First-principles data

| Compound | Symmetry | experimental value | Method | Remark | Result |
|---|---|---|---|---|---|
| cubic cobaltosic oxide | - | - | revPBE+D3 | D3 may have made this false | highest phonon frequency as q → 0 including the nonanalytic term 637 cm⁻¹ |
| cubic BaF2 | Fm-3m | zone-centre LO phonon = 326 cm⁻¹ (infrared absorption) | r2SCANh | - | highest phonon frequency as q → 0 including the nonanalytic term 344 cm⁻¹; zone-centre longitudinal optic mode frequency 344 cm⁻¹ |
| Y3Al5O12 garnet | - | - | LDA | - | highest phonon frequency as q → 0 including the nonanalytic term 868 cm⁻¹ |
| rock-salt magnesium monoxide | - | zone-centre LO phonon = 730 cm⁻¹ (NaCl type, infrared reflectivity oscillator fit) | revPBE | - | highest phonon frequency as q → 0 including the nonanalytic term 666 cm⁻¹; zone-centre longitudinal optic mode frequency 666 cm⁻¹ |
| scheelite-type calcium molybdenum oxide | I4_1/a | - | revPBE+D3 | - | highest phonon frequency as q → 0 including the nonanalytic term 892 cm⁻¹ |
| rock-salt LaS | Fm-3m | - | HSE | the same as without the splitting, since it is a metal in HSE06 | highest phonon frequency as q → 0 including the nonanalytic term 264 cm⁻¹ |
| K2SO4 | Pnma | - | BLYP | - | highest phonon frequency as q → 0 including the nonanalytic term 1108 cm⁻¹ |
| rock-salt sodium fluoride | - | zone-centre LO phonon = 422 cm⁻¹ (single crystal) | B3LYP | - | highest phonon frequency as q → 0 including the nonanalytic term 408 cm⁻¹; zone-centre longitudinal optic mode frequency 408 cm⁻¹ |